Compound & Symmetry & System & Functional & Remark & E_form [eV] \\
\hline
NbSnPtS6 & No. 156 & neutral S vacancy (V_S) (site 2 of 6), relative to the pure elements, supercell of 36 atoms & r2SCAN+rVV10 & - & 2.0 \\
Ba2HgS3 & Pnma & neutral S vacancy (site 3 of 3), 48-atom cell, from the pure elements & HSE & - & 1.8 \\
Ti2Ir2Co2GaAl & P-4m2 & neutral Al-on-Ga antisite, 32-atom cell, from the pure elements & PET-OMat-S (machine-learned potential) & - & -0.7 \\
La2Ir3ZnGe4 & C222 & neutral Ge vacancy (site 1 of 3), 30-atom cell, from the pure elements & GGA-PBEsol & - & 1.8 \\
Al5PAsSb3 & No. 160 & neutral Al vacancy (V_Al) (next to 4 Sb), relative to the pure elements, supercell of 40 atoms & PET-MAD-S 1.6 (machine-learned potential) & - & 2.5 \\
Mg2NiO3 & No. 164 & neutral O vacancy (V_O) (next to 3 Mg and 3 Ni), relative to the pure elements, supercell of 54 atoms & GGA-PBEsol & - & 4.2 \\
Ba2ZnAsSb & P21/m & neutral As vacancy, 30-atom cell, from the pure elements & r2SCAN+SOC & doubtful: it includes the strain energy of another functional's geometry & 2.7 \\
YVOSe2 & C2/m & neutral Se vacancy (3-fold site), 30-atom cell, from the pure elements & GGA-PBEsol & - & 3.2 \\
IrRhCo2 & No. 119 & neutral antisite Co on the Ir sublattice (Co_Ir), relative to the pure elements, supercell of 36 atoms & PET-OMat-S (machine-learned potential) & - & 0.2 \\
In2PSb & No. 1 & neutral antisite P on the Sb sublattice (P_Sb) (site 2 of 2), relative to the pure elements, supercell of 36 atoms & HSE & doubtful: it includes the strain energy of another functional's geometry & 0.0 \\
ScPtZn & P31m & neutral Zn vacancy, 27-atom cell, from the pure elements & MACE-MPA-0 (machine-learned potential) & - & 1.4 \\
AuInTe2 & No. 60 & neutral interstitial Li (Li_i), relative to the pure elements, supercell of 32 atoms & rev-vdW-DF2 & doubtful: it includes the strain energy of another functional's geometry & -0.7 \\
Sb6SSe3Te5 & P1 & neutral Se vacancy (site 2 of 3), 30-atom cell, from the pure elements & r2SCAN+rVV10 & doubtful: it includes the strain energy of another functional's geometry & 1.4 \\
ScIn2S4 & Imma & neutral In vacancy (4-fold site), 28-atom cell, from the pure elements & HSE & doubtful: it includes the strain energy of another functional's geometry & -1.3 \\
YSc5Ga2N8 & No. 8 & neutral N vacancy (V_N) (site 8 of 8), relative to the pure elements, supercell of 48 atoms & r²SCAN & - & 4.3 \\
SrMg5Zn2 & No. 71 & neutral Zn vacancy (V_Zn), relative to the pure elements, supercell of 24 atoms & r²SCAN & - & 0.9 \\
SnGe4SiN8 & No. 216 & neutral antisite Si on the Ge sublattice (Si_Ge), relative to the pure elements, supercell of 28 atoms & GGA-PBEsol & - & -2.3 \\
Hf3Fe8Ga & No. 8 & neutral antisite Fe on the Hf sublattice (Fe_Hf) (next to 12 Fe, 3 Ga and 1 Hf), relative to the pure elements, supercell of 36 atoms & MACE-MPA-0 (machine-learned potential) & - & 1.9 \\
PtAuGa2 & No. 164 & neutral Ga vacancy (V_Ga), relative to the pure elements, supercell of 36 atoms & PET-OMat-S (machine-learned potential) & - & 1.4 \\
HfTiVSe6 & - & neutral Se vacancy (next to 2 Ti and 1 V) in a sheet, 27-atom cell, from the pure elements & GGA-PBEsol & - & 1.8 \\
Sc3ZnO & No. 221 & neutral interstitial Ar (Ar_i), relative to the pure elements, supercell of 40 atoms & r2SCAN+rVV10 & - & 6.4 \\
Pd2SnTe3Se3 & No. 8 & neutral Pd vacancy (V_Pd) (site 1 of 2), relative to the pure elements, supercell of 27 atoms & PET-OMAD-S (machine-learned potential) & doubtful: the cell, or its vacuum, may be too small for this result & 1.5 \\
MgCuPI & No. 25 & neutral antisite P on the Cu sublattice (P_Cu), relative to the pure elements, supercell of 32 atoms & PET-MAD-S 1.6 (machine-learned potential) & - & -0.2 \\
Mg6InAl & No. 123 & neutral Mg vacancy (V_Mg) (next to 4 Al and 8 Mg), relative to the pure elements, supercell of 32 atoms & r²SCAN & doubtful & 0.8 \\
ErAgW2O8 & No. 12 & neutral O vacancy (V_O) (site 1 of 5), relative to the pure elements, supercell of 24 atoms & r²SCAN & - & 3.8 \\
TiRuAl5 & No. 123 & neutral antisite Ru on the Al sublattice (Ru_Al) (11-fold site), relative to the pure elements, supercell of 28 atoms & r2SCAN+rVV10 & - & 0.8 \\
Sn5S8Se2 & P-3m1 & neutral S-on-Se antisite, 45-atom cell, from the pure elements & HSE06+D3(BJ) & doubtful: it includes the strain energy of another functional's geometry & -0.3 \\
Ta2RuNiSi2 & No. 160 & neutral antisite Si on the Ni sublattice (Si_Ni), relative to the pure elements, supercell of 24 atoms & r²SCAN & - & 4.0 \\
InGa5AlAs7 & No. 160 & neutral As vacancy (V_As) (site 1 of 7), relative to the pure elements, supercell of 42 atoms & AM05 & doubtful: it includes the strain energy of another functional's geometry & 3.1 \\
InNiSb & No. 216 & neutral In vacancy (V_In), relative to the pure elements, supercell of 24 atoms & MACE-MPA-0 (machine-learned potential) & - & 0.5 \\
Cd5HgSe4Te2 & No. 8 & neutral Se vacancy (V_Se) (site 4 of 4), relative to the pure elements, supercell of 36 atoms & GGA-PBEsol & - & 2.6 \\
ZnV2O4 & No. 160 & neutral O vacancy (Vac_O) (site 2 of 4), relative to the pure elements, supercell of 28 atoms & r²SCAN & - & 6.1 \\